Crystal  Case  Functional  Remark  Result
clean Ta(110) surface  Al atom (in C2H5Al; bonded to 2 C, and to 2 Ta of the surface) of reacted AlMe3 (split into C2H5Al (on Ta), H (on Ta) and CH3 (on Ta)), surface concentration Γ = 0.81 nm⁻²  r²SCAN ΔSCF on r²SCAN+rVV10 geometries  not checked against measurements; other products may be lower  core-level Al 2p3/2 binding-energy shift (relative to Al bonded to 3 C in gaseous AlMe3, after adding the adsorbate-free surface's work function) -2.14 eV; initial-state part of the Al 2p3/2 shift (relative to Al bonded to 3 C in gaseous AlMe3, after adding the adsorbate-free surface's work function) 1.33 eV; final-state (screening) part of the Al 2p3/2 shift (relative to Al bonded to 3 C in gaseous AlMe3, after adding the adsorbate-free surface's work function) -3.47 eV
α-cristobalite SiO₂(101) with 4.9 Q³ silanols/nm²  Al atom (in CH4Al; bonded to H and C, and to 2 O of the surface) of the adsorbed product of the step O-AlMe(OiPr)* → O-AlHMe* + Me2C=O (earlier: AlMe2(OiPr) monomer binds at O-H and loses Me as CH4), surface concentration Γ = 0.61 nm⁻²  HSE06 ΔSCF on r²SCAN+rVV10 geometries  not checked against measurements; the product may have lower forms  Al 2p3/2 core-level shift relative to Al bonded to O and 2 C in gas-phase AlMe2(OiPr) -0.13 eV